Computed values

formula & system & method & remark & result \\
\hline
(101) surface of α-cristobalite SiO$_{2}$ with 4.9 Q³ silanols per nm² & reaction O-H* + Si3H8 → O-SiH2(SiH3)* + SiH4 (first ligand exchange), A$_{cell}$ = 1.63 nm² & r2SCAN+rVV10 & - & length of the new Si-O bond in the product 1.65 Å \\
OH/NH-terminated β-Si$_{3}$N$_{4}$(0001) (6.0 and 6.0 nm⁻², respectively) & reaction O-H* + Si2Cl6 → O-Si(SiCl3)Cl2* + HCl (first ligand exchange; SiCl3 = trichlorosilyl), A$_{cell}$ = 1.50 nm² & r2SCAN+rVV10 & - & length of the new Si-O bond in the product 1.62 Å \\
amorphous Si2N2O with 1.7 NH2, 3.4 OH and 3.4 NH per nm² & etch step (*NH)2(*O)Si(OH) + H2O(g) + H2O(g) → (*NH)2Si(OH)2 + *OH + H2O(g) (H2O breaking the Si-O back bond, with a second H2O as the proton's relay), at the Si that starts bonded to O at 1.62, O at 1.66, N at 1.70 and N at 1.73 Å, whose 1.66 Å bond breaks, 1.18 nm² cell & r2SCAN+rVV10 & its edge-sharing tetrahedra may be unusually reactive; one patch of a glass that a learned potential made; one site of one small amorphous model; the surface is metastable, as it has a lower form & length of the new Si-O bond in the product 1.62 Å; length of the new O-H bond in the product 0.99 Å \\